First-principles data

With PBE0-D3(BJ) on r2SCAN+rVV10 geometries, we obtain for the reaction Se-Se + H2O → Se-OH + H-Se of one molecule with one Se-Se bond in amorphous As2Se3 (lowest found in a search over such bonds) (remark: barely checked against measurements; a learned potential made the glass; probably about 0.2 eV too low, to judge by coupled cluster on molecules) a transition state energy ETS (referenced to the free gas and pristine glass) of 1.22 eV.

Calculations on the reaction Si-Si + HCl → Si-Cl + H-Si of one molecule with one Si-Si bond in a-SiO_x with x = 1.75 (simulation cell: Si40O70) (mean over 3 typical bonds) with PBE0-D3(BJ) on r2SCAN+rVV10 geometries (remark: barely checked against measurements; the glass is a bond-switching model; probably about 0.2 eV too low, to judge by coupled cluster on molecules; many such bonds gave no path) yield a transition state energy ETS (referenced to the free gas and pristine glass) of 1.65 eV and a barrier height from the molecule's lowest-energy configuration adjacent to the bond of 1.88 eV.

Calculations on the reaction Al-O + H2 → Al-H + H-O of one molecule with one Al-O bond in glassy Zr2Al2O7 (at one 1.73 Å bond picked as typical, with the attacked Al bonded to 4 O, and the leaving O to 2 Al and 1 Zr at angles of 117° and 130° to the bond) with PBE0-D3(BJ) on r2SCAN+rVV10 geometries (remark: barely checked against measurements; a learned potential made the glass; other bonds change too; probably about 0.2 eV too low, to judge by coupled cluster on molecules; the search is unsure in glasses with a metal; the attacked bond doesn't fully break) yield a transition state energy ETS (referenced to the free gas and pristine glass) of 2.08 eV.

With RPBE//r2SCAN+rVV10, we obtain for the ligand transfer F* + TiBr4 → Br* + TiFBr3, which hands Br to a top Zn atom (originally bonded to 4 F and 1 O) on fluorinated w-ZnO(10-10) (11.9 F/nm²) (1.34 nm² cell) (remark: r2SCAN+rVV10 missed its lab check on barriers; a higher saddle may lie on the way; a lower path may exist; the barrier may be largely the molecule's release from another site; the surface is metastable, as it has a lower form) an ETS − E_separated reactants of 0.58 eV and a reverse activation barrier relative to the adsorbed products of 0.58 eV.

Calculations on the reaction Te-O + H2O → Te-OH + H-O of one molecule with one Te-O bond in glassy TeO2 (at one 2.11 Å bond picked for a low transition state, with the attacked Te bonded to 4 O, and the leaving O to 2 Te at an angle of 125° to the bond) with PBE0-D3(BJ) on r2SCAN+rVV10 geometries (remark: barely checked against measurements; a learned potential made the glass; other bonds change too; probably about 0.2 eV too low, to judge by coupled cluster on molecules) yield a transition state energy ETS (referenced to the free gas and pristine glass) of 0.14 eV and a barrier height from the molecule's lowest-energy configuration adjacent to the bond of 0.66 eV.

Calculations on the reaction Si-CH3 + H2S → Si-SH + CH4 of one molecule with one Si-CH3 bond in porous organosilicate glass (SiCOH) with two methyl groups to three Si (modelled as Si27C18O45H54) (at one 1.84 Å bond picked as typical, with the attacked Si bonded to O at 1.62, O at 1.62, O at 1.64 and C at 1.84 Å, and the leaving C to H at 1.09, H at 1.09, H at 1.09 and Si at 1.84 Å at angles of 111°, 111° and 111° to the bond) with PBE0-D3(BJ) on r2SCAN+rVV10 geometries (remark: barely checked against measurements; the glass is a bond-switching model; probably about 0.2 eV too low, to judge by coupled cluster on molecules) yield a transition state energy ETS (referenced to the free gas and pristine glass) of 2.29 eV and a barrier height from the molecule's lowest-energy configuration adjacent to the bond of 2.65 eV.

Calculations on the reaction Si-O + HBr → Si-Br + H-O of one molecule with one Si-O bond in amorphous SiO2 network averaging 1/6 OH group per Si atom (model stoichiometry Si36O75H6) (lowest found in a search over such bonds) with rev-vdW-DF2 on r2SCAN+rVV10 geometries (remark: barely checked against measurements; the glass is a bond-switching model; probably about 0.2 eV too low, to judge by coupled cluster on molecules; a higher saddle may lie on the way) yield a transition state energy ETS (referenced to the free gas and pristine glass) of 0.61 eV.

Calculations on the reaction Y-O + NH3 → Y-NH2 + H-O of one molecule with one Y-O bond in glassy Y2O3 (at one 2.44 Å bond picked as typical, with the attacked Y bonded to 6 O, and the leaving O to 4 Y at angles of 100°, 106° and 142° to the bond) with rev-vdW-DF2 on r2SCAN+rVV10 geometries (remark: barely checked against measurements; a learned potential made the glass; other bonds change too; probably about 0.2 eV too low, to judge by coupled cluster on molecules; the search is unsure in glasses with a metal; the attacked bond doesn't fully break; counted from a lower form of the glass) yield a transition state energy ETS (referenced to the free gas and pristine glass) of 1.63 eV.

Calculations on the reaction Ti-O + NH3 → Ti-NH2 + H-O of one molecule with one Ti-O bond in glassy SrTiO3 (at one 1.92 Å bond picked as typical, with the attacked Ti bonded to 5 O, and the leaving O to 3 Ti and 2 Sr at angles of 84°, 92°, 102° and 114° to the bond) with r2SCAN+rVV10 (remark: barely checked against measurements; a learned potential made the glass; other bonds change too; probably about 0.2 eV too low, to judge by coupled cluster on molecules; the search is unsure in glasses with a metal; the attacked bond doesn't fully break) yield a transition state energy ETS (referenced to the free gas and pristine glass) of 2.03 eV.

With HSE06-D3(BJ)//r2SCAN+rVV10, we obtain for the etch step (*N)SiF3 + HF(g) + HF(g) → *NH + HF(g) + SiF4(g) (HF breaking the last Si-N back bond, with a second HF as the proton's relay; once the site has reacted with 2 HF; the site also has a dative bond) on β-Si3N4(0001) with 6.0 NH2 and 6.0 NH per nm² (1.50 nm² cell) (remark: r2SCAN+rVV10 missed its lab check on barriers; a higher saddle may lie on the way; a lower path may exist; the reference surface relaxed to a lower form; the saddle covers only a later part of the step) an ETS − E_separated reactants of 0.65 eV.

With r2SCAN on r2SCAN+rVV10 geometries, we obtain for the reaction C-C + HBr → C-Br + H-C of one molecule with one C-C bond in amorphous hydrogenated carbon (a-C:H) containing 36 at.% hydrogen (C96H54 model) (mean over 2 typical bonds) (remark: barely checked against measurements; the glass is a bond-switching model; probably about 0.2 eV too low, to judge by coupled cluster on molecules; many such bonds gave no path; at some sites the product is barely a minimum) a transition state energy ETS (referenced to the free gas and pristine glass) of 3.69 eV and a barrier height from the molecule's lowest-energy configuration adjacent to the bond of 2.21 eV.

With PBE0-D3(BJ) on r2SCAN+rVV10 geometries, we obtain for the reaction Ge-Se + H2 → Ge-H + H-Se of one molecule with one Ge-Se bond in amorphous GeSe (at one 2.38 Å bond picked as typical, with the attacked Ge bonded to 2 Se and 2 Ge, and the leaving Se to 2 Ge at an angle of 105° to the bond) (remark: barely checked against measurements; a learned potential made the glass; other bonds change too; probably about 0.2 eV too low, to judge by coupled cluster on molecules) a transition state energy ETS (referenced to the free gas and pristine glass) of 1.85 eV and a barrier height from the molecule's lowest-energy configuration adjacent to the bond of 1.33 eV.

With rev-vdW-DF2//r2SCAN+rVV10, we obtain for the etch step (*O)3Si(OH) + HF(g) + NH3(g) → (*O)3SiF + H2O(g) + NH3(g) (HF replacing OH, with NH3 as the proton's relay) on α-quartz SiO2(10-10) with 7.6 × 10¹⁴ vicinal silanols cm⁻² (1.31 nm² cell) (remark: r2SCAN+rVV10 missed its lab check on barriers; a higher saddle may lie on the way; the saddle covers only a later part of the step) an energy of the transition state with respect to the infinitely separated reactants of -0.50 eV.

Calculations on the reaction La-O + NH3 → La-NH2 + H-O of one molecule with one La-O bond in amorphous La2O3 (mean over 3 typical bonds) with PBE0-D3(BJ) on r2SCAN+rVV10 geometries (remark: barely checked against measurements; a learned potential made the glass; probably about 0.2 eV too low, to judge by coupled cluster on molecules; the search is unsure in glasses with a metal; at some sites the attacked bond doesn't fully break; at some sites a higher saddle may lie on the way; at some sites it includes a lasting rearrangement of the glass) yield a transition state energy ETS (referenced to the free gas and pristine glass) of 0.94 eV.

With r2SCAN+rVV10, we obtain for the reaction Ge-S + H2 → Ge-H + H-S of one molecule with one Ge-S bond in glassy GeS2 (lowest found in a search over such bonds) (remark: barely checked against measurements; a learned potential made the glass; probably about 0.2 eV too low, to judge by coupled cluster on molecules; a higher saddle may lie on the way) a transition state energy ETS (referenced to the free gas and pristine glass) of 0.58 eV.

Calculations on the reaction Si-O + CH3OH → Si-OCH3 + H-O of one molecule with one Si-O bond in phosphorus-doped oxide (PSG) with 1 P per 8 Si (Si32P4O74 cell) (at one 1.63 Å bond picked for a low transition state and for a low product, with the attacked Si bonded to 4 O, and the leaving O to 2 Si at an angle of 126° to the bond) with rev-vdW-DF2 on r2SCAN+rVV10 geometries (remark: barely checked against measurements; the glass is a bond-switching model; probably about 0.2 eV too low, to judge by coupled cluster on molecules) yield a transition state energy ETS (referenced to the free gas and pristine glass) of 0.28 eV and a barrier height from the molecule's lowest-energy configuration adjacent to the bond of 0.66 eV.

Calculations on the reaction Si-N + HCl → Si-Cl + H-N of one molecule with one Si-N bond in amorphous SiCN:H dielectric whose H atomic fraction is 21% (represented by Si46N32C26H28) (at one 1.73 Å bond picked as typical, with the attacked Si bonded to 2 N and 2 C, and the leaving N to 3 Si at angles of 121° and 122° to the bond) with PBE0-D3(BJ) on r2SCAN+rVV10 geometries (remark: barely checked against measurements; the glass is a bond-switching model; this glass's gap and easiest reactions may be those of defects; probably about 0.2 eV too low, to judge by coupled cluster on molecules; the attacked bond doesn't fully break) yield a transition state energy ETS (referenced to the free gas and pristine glass) of 1.89 eV and a barrier height from the molecule's lowest-energy configuration adjacent to the bond of 1.07 eV.

Calculations on the reaction Si-O + CH3OH → Si-OCH3 + H-O of one molecule with one Si-O bond in organosilicate glass (SiCOH) with one methyl group to three Si (modelled as Si30C10O55H30) (lowest found in a search over such bonds) with PBE0-D3(BJ) on r2SCAN+rVV10 geometries (remark: barely checked against measurements; the glass is a bond-switching model; probably about 0.2 eV too low, to judge by coupled cluster on molecules) yield a transition state energy ETS (referenced to the free gas and pristine glass) of 0.33 eV.

Calculations on the reaction Si-Si + HCl → Si-Cl + H-Si of one molecule with one Si-Si bond in a-SiO_x with x = 1.5 (simulation cell: Si44O66) (at one 2.38 Å bond picked for a low transition state, with the attacked Si bonded to 3 O and 1 Si, and the leaving Si to 2 O and 2 Si at angles of 108°, 108° and 115° to the bond) with r2SCAN on r2SCAN+rVV10 geometries (remark: barely checked against measurements; the glass is a bond-switching model; other bonds change too; probably about 0.2 eV too low, to judge by coupled cluster on molecules; the highest of 2 saddles) yield a transition state energy ETS (referenced to the free gas and pristine glass) of 1.02 eV and a barrier height from the molecule's lowest-energy configuration adjacent to the bond of 1.16 eV.

With r2SCAN+rVV10, we obtain for the reaction Se-Se + HBr → Se-Br + H-Se of one molecule with one Se-Se bond in glassy GeSe2 (at one 2.41 Å bond picked for a low transition state, with the attacked Se bonded to 1 Ge and 1 Se, and the leaving Se to 1 Ge and 1 Se at an angle of 86° to the bond) (remark: barely checked against measurements; a learned potential made the glass; probably about 0.2 eV too low, to judge by coupled cluster on molecules) a transition state energy ETS (referenced to the free gas and pristine glass) of 0.75 eV and a barrier height from the molecule's lowest-energy configuration adjacent to the bond of 1.06 eV.

Calculations on the reaction Si-H + NH3 → Si-NH2 + H2 of one molecule with one Si-H bond in H12Si108 model of a-Si:H with 10% H (mean over 3 typical bonds) with r2SCAN on r2SCAN+rVV10 geometries (remark: barely checked against measurements; a learned potential made the glass; some cells of the glass have a lower form; probably about 0.2 eV too low, to judge by coupled cluster on molecules) yield a transition state energy ETS (referenced to the free gas and pristine glass) of 1.50 eV.

Calculations on the reaction Zn-O + H2O → Zn-OH + H-O of one molecule with one Zn-O bond in glassy ZnSnO3 (at one 2.06 Å bond picked as typical, with the attacked Zn bonded to 5 O, and the leaving O to 2 Sn and 2 Zn at angles of 104°, 109° and 110° to the bond) with r2SCAN+rVV10 (remark: barely checked against measurements; a learned potential made the glass; other bonds change too; probably about 0.2 eV too low, to judge by coupled cluster on molecules; the search is unsure in glasses with a metal; the highest of 2 saddles; the H passes by way of another atom; the energy may include a settling of the glass; a higher saddle may lie on the way) yield a transition state energy ETS (referenced to the free gas and pristine glass) of 1.24 eV.

Calculations on the reaction W-O + HF → W-F + H-O of one molecule with one W-O bond in glassy WO3 (at one 1.94 Å bond picked as typical, with the attacked W bonded to 6 O, and the leaving O to 2 W at an angle of 121° to the bond) with rev-vdW-DF2 on r2SCAN+rVV10 geometries (remark: barely checked against measurements; a learned potential made the glass; its cells are open ones, with large voids; probably about 0.2 eV too low, to judge by coupled cluster on molecules; the search is unsure in glasses with a metal; the attacked bond doesn't fully break) yield a transition state energy ETS (referenced to the free gas and pristine glass) of 0.69 eV and a barrier height from the molecule's lowest-energy configuration adjacent to the bond of 0.96 eV.

Calculations on the etch step (*Si)2(*SiCl)SiCl + Cl(g) → (*Si)2SiCl2 + *SiCl• (Cl• breaking the Si-Si dimer bond; biaxially strained by -2%) on Si(100)-(2×1), with one Cl on each dimer atom (1.14 nm² cell) with HSE06-D3(BJ)//r2SCAN+rVV10 with a CCSD(T) cluster correction (remark: this method missed its lab check on barriers; a barrierless path may exist; semilocal DFT tends to lower or remove radicals' barriers; the saddle may be that of another motion; without the halogen atom's spin-orbit coupling) yield an ETS − E_separated reactants of 0.04 eV.

Calculations on the reaction Si-O + HBr → Si-Br + H-O of one molecule with one Si-O bond in FSG (SiOF) with 7 at.% F (modeled as Si36F8O68) (at one 1.59 Å bond picked as typical, with the attacked Si bonded to 1 F and 3 O, and the leaving O to 2 Si at an angle of 153° to the bond) with r2SCAN on r2SCAN+rVV10 geometries (remark: barely checked against measurements; the glass is a bond-switching model; probably about 0.2 eV too low, to judge by coupled cluster on molecules; the attacked bond doesn't fully break) yield a transition state energy ETS (referenced to the free gas and pristine glass) of 2.00 eV and a barrier height from the molecule's lowest-energy configuration adjacent to the bond of 1.92 eV.

With r2SCAN on r2SCAN+rVV10 geometries, we obtain for the reaction Nb-O + H2 → Nb-H + H-O of one molecule with one Nb-O bond in amorphous Nb2O5 (mean over 3 typical bonds) (remark: barely checked against measurements; a learned potential made the glass; probably about 0.2 eV too low, to judge by coupled cluster on molecules; the search is unsure in glasses with a metal; reducing the cations instead may be far more favourable; at some sites the attacked bond doesn't fully break; at some sites a higher saddle may lie on the way) a transition state energy ETS (referenced to the free gas and pristine glass) of 1.86 eV.

Calculations on the reaction Zn-O + H2 → Zn-H + H-O of one molecule with one Zn-O bond in glassy Zn2SiO4 (at one 1.94 Å bond picked as typical, with the attacked Zn bonded to 4 O, and the leaving O to 1 Si and 2 Zn at angles of 101° and 134° to the bond) with r2SCAN+rVV10 (remark: barely checked against measurements; a learned potential made the glass; other bonds change too; probably about 0.2 eV too low, to judge by coupled cluster on molecules; the search is unsure in glasses with a metal; reducing the cations instead may be far more favourable) yield a transition state energy ETS (referenced to the free gas and pristine glass) of 1.75 eV and a barrier height from the molecule's lowest-energy configuration adjacent to the bond of 1.35 eV.

Calculations on the reaction O-H* + Ni(acac)2 → O-Ni(acac)* + Hacac (first ligand exchange) on hydroxylated α-Al2O3(0001) surface (15.3 bridging OH nm⁻²) (1.37 nm² cell) with rev-vdW-DF2//r2SCAN+rVV10 (remark: r2SCAN+rVV10 missed its lab check on barriers; a spin crossing wasn't calculated) yield an ETS − E(separated reactants) of 0.29 eV and an Ea,rev (from adsorbed products) of 0.36 eV.

Calculations on the reaction Al-O + HBr → Al-Br + H-O of one molecule with one Al-O bond in glassy Al3O3N (mean over 2 typical bonds) with PBE0-D3(BJ) on r2SCAN+rVV10 geometries (remark: barely checked against measurements; a learned potential made the glass; probably about 0.2 eV too low, to judge by coupled cluster on molecules; the search is unsure in glasses with a metal; many such bonds gave no path; the molecule may have easier ways to react; at some sites the attacked bond doesn't fully break) yield a transition state energy ETS (referenced to the free gas and pristine glass) of 4.15 eV.

With rev-vdW-DF2 on r2SCAN+rVV10 geometries, we obtain for the reaction Si-Si + HCl → Si-Cl + H-Si of one molecule with one Si-Si bond in silicon-rich hydrogenated amorphous silicon nitride (SiN:H) with 13% H (modelled as Si52N56H16) (at one 2.44 Å bond picked as typical, with the attacked Si bonded to 3 N and 1 Si, and the leaving Si to 3 N and 1 Si at angles of 90°, 114° and 119° to the bond) (remark: barely checked against measurements; the glass is a bond-switching model; probably about 0.2 eV too low, to judge by coupled cluster on molecules) a transition state energy ETS (referenced to the free gas and pristine glass) of 3.69 eV and a barrier height from the molecule's lowest-energy configuration adjacent to the bond of 0.09 eV.

Calculations on the reaction Ta-N + NH3 → Ta-NH2 + H-N of one molecule with one Ta-N bond in glassy Ta3N5 (at one 2.06 Å bond picked as typical, with the attacked Ta bonded to 5 N, and the leaving N to 4 Ta at angles of 100°, 112° and 134° to the bond) with r2SCAN on r2SCAN+rVV10 geometries (remark: barely checked against measurements; a learned potential made the glass; other bonds change too; probably about 0.2 eV too low, to judge by coupled cluster on molecules; the search is unsure in glasses with a metal; the attacked bond doesn't fully break) yield a transition state energy ETS (referenced to the free gas and pristine glass) of 2.60 eV.

With rev-vdW-DF2 on r2SCAN+rVV10 geometries, we obtain for the reaction Zr-O + NH3 → Zr-NH2 + H-O of one molecule with one Zr-O bond in glassy ZrSiO4 (at one 1.98 Å bond picked for a low transition state, with the attacked Zr bonded to 6 O, and the leaving O to 2 Zr at an angle of 103° to the bond) (remark: barely checked against measurements; a learned potential made the glass; other bonds change too; probably about 0.2 eV too low, to judge by coupled cluster on molecules; the search is unsure in glasses with a metal; the attacked bond doesn't fully break) a transition state energy ETS (referenced to the free gas and pristine glass) of 0.21 eV and a barrier height from the molecule's lowest-energy configuration adjacent to the bond of 1.27 eV.